Computed values

Formula	Case	Theory	Remark	⁴⁷Ti anisotropic hyperfine coupling b (A∥ = a + 2b) [MHz]
rutile TiO2	F_O–F_O center, charge 0, spin 1, about C2 symmetry, nucleus: Ti with 6 O at 1.87 to 2.03 Å, 2.87 Å from the atom with the most spin, mean of 2 alike	HSE06 hybrid DFT	hardly checked against measurements for such a metal; the orbital term is left out, and may be large	-0.51
antiferrodistortive SrTiO3	W_Ti, charge +1, spin 1/2, about C1 symmetry, nucleus: Ti with 6 O at 1.88 to 2.02 Å, 3.92 Å from the atom with the most spin	r2SCAN on HSE06 geometries	hardly checked against measurements for such a metal; some of the distortion may be the host's own; the orbital term is left out, and may be large; in a test radical the isotropic part was over 25% off the all-electron value	1.60